Computed values

Calculations on the reaction N-H* + RuO4 → N-RuO3(OH)* on β-Si3N4(0001) covered with Cl (6.0 nm⁻²) and NH (6.0 nm⁻²) (lateral cell area: 1.50 nm²) with r2SCAN+rVV10 yield a d_TS(H–O) of the bond formed in the reaction of 0.99 Å, a d_TS(Ru–N) of the bond formed in the reaction of 2.75 Å, a d_TS(N–H) of the bond cleaved in the reaction of 1.86 Å and a lower bound on the imaginary frequency of the transition state of 135 cm⁻¹. Calculations on tricarbonyl(trimethylenemethane)ruthenium adsorbed on a full inhibitor layer of phenylphosphonic acid (bound by PhPO3H2 + OH* → PC6H6O3* + H2O; 3.4 per nm²) on a-SiO2 (4.1 OH/nm²) (A = 1.45 nm², P = 10 Pa) with transition-state theory on optB88-vdW//r2SCAN+rVV10 (remark: not checked against measurements; one patch of a glass that a learned potential made; the slab has a lower form; with estimated vibrations) yield a log10 of the equilibrium fractional coverage by the intact molecule at 250 °C, ignoring reactions of -7.3.